Cu2InGaW4O16 (C2) by LDA -> calculated bandgap 1.0 eV
Na2ZnSnSTe3 (Cm) by TASK -> calculated bandgap 1.0 eV
HfSnS2Se2 (C2/m) by rVV10 -> calculated bandgap 0.0 eV
Pb2ZrTiO6 (Pm) by TASK -> calculated bandgap 4.1 eV